- WRu2Zn (space group P4/mmm, tetragonal): PBEsol bulk modulus B_0 256 GPa
- Ti3Nb2AlRu6 (space group C2/m, monoclinic): PBEsol bulk modulus B_0 242 GPa
- Mg2LaS3 (space group P-3m1, trigonal): PBEsol bulk modulus B_0 78 GPa
- CaNiSn2Ge (space group I4mm, tetragonal): MACE-MPA-0 (machine-learned potential) bulk modulus B_0 59 GPa
- CGe3 (space group P-4m2, tetragonal): GFN1-xTB (tight binding) bulk modulus B_0 96 GPa
- SbRuF6 (space group R-3, rhombohedral): PBEsol bulk modulus B_0 16 GPa
- Hg4MgS4Se (space group R3m, rhombohedral): MACE-MPA-0 (machine-learned potential) bulk modulus B_0 48 GPa
- SrCa2O3 (space group Immm, orthorhombic): PBEsol bulk modulus B_0 88 GPa
- Ti2Mo2S5Se3 (space group P3m1): rVV10 bulk modulus B_0 49 GPa
- InGa5P6 (space group P3m1): MACE-MPA-0+D3(BJ) (machine-learned potential) bulk modulus B_0 81 GPa
- CaRuIrSi2 (space group I-4m2, tetragonal): MACE-MPA-0 (machine-learned potential) bulk modulus B_0 117 GPa
- D019 YMg3: PET-OMAD-S (machine-learned potential) bulk modulus B_0 40 GPa